Ge2BiSb3Te8 in #6 by PBEsol → mean atomic volume 29 Å^3/atom
Cd2SSe in P3m1 by HSE06 → calculated band gap E_g 1.8 eV
TiCaLiH6 in #216, using the LiSrTiH6 cell parameters by LDA → magnetic moment per atom 0.1 μ_B/atom
Cd3ZnS3Se in R3m by PET-OMat-S+D3(BJ) (machine-learned potential) → lowest zone-center optical phonon frequency (negative if imaginary) 47.01 cm⁻¹
CuBaTeF in #129 by PET-MAD-S 1.6 (machine-learned potential) (remark: without LO-TO splitting) → highest Γ-point phonon frequency 242 cm⁻¹
WTaCN in #25, -2% equibiaxial strain in (001) by PBEsol → density of states within about 0.2 eV of the Fermi energy 0.099 states/eV per atom, elastic strain energy 24.14 meV/atom, direction-averaged in-plane stress σ_ip (positive for tension) -18.67 GPa
Fe2BiRuO6 in #146, under 3 GPa by PBEsol → calculated band gap E_g 0.0 eV
Fe3Mn in #25, -0.8% equibiaxial strain in (010) by PBE → density of states within about 0.2 eV of the Fermi energy 1.176 states/eV per atom, average Fermi velocity 2.947 10⁵ m/s, elastic strain energy 2.796 meV/atom, direction-averaged in-plane stress σ_ip (positive for tension) -5.345 GPa
SnCdCu2O4 in #149 by PBEsol → density of states within about 0.4 eV of the Fermi energy 0.170 states/eV per atom, energy difference ΔE with respect to the P-3m1 ordered configuration -216.3 meV/atom
Zr3Mo2VN6 in P3m1 by PBE → density of states within about 0.4 eV of the Fermi energy 0.464 states/eV per atom, spin polarization P close to the Fermi level 1.13 %, maximum local spin moment 0.373 μ_B
Ge2SbPO in #8 by LDA → mean atomic volume 21 Å^3/atom
Sn2PbCaO6 in #121 by PBE → m_e* 0.39 m₀